DFT results

Compound	Symmetry	System	Theory	Bulk modulus B_0 [GPa]	experimental value
AlYO3	P3m1, no. 156	-	SevenNet-0 (machine-learned potential)	60	AlYO3 (Pnma): bulk modulus 192 GPa
TiCoBi	F-43m, no. 216	-	MACE-MPA-0 (machine-learned potential)	150	-
CdZnSn2O6	R3, no. 146	-	SevenNet-l3i5 (machine-learned potential)	130	-
rock-salt InN	Fm-3m	on the lattice of ScN	MACE-MPA-0 (machine-learned potential)	321	InN (rock-salt, Fm-3m): bulk modulus 163 GPa (high-pressure phase, zero-pressure value, energy-dispersive XRD)
SnCdF4	R-3m, no. 166	-	PBEsol	95	-
rock salt TiC	Fm-3m, no. 225	-	LDA	285	bulk modulus 242 GPa (cubic, polycrystal, 293 K)
RuCo2NiSi8	R3m, no. 160	-	PET-OMat-S (machine-learned potential)	150	-
La6AgIn	P-6m2, no. 187	-	MACE-MPA-0 (machine-learned potential)	35	-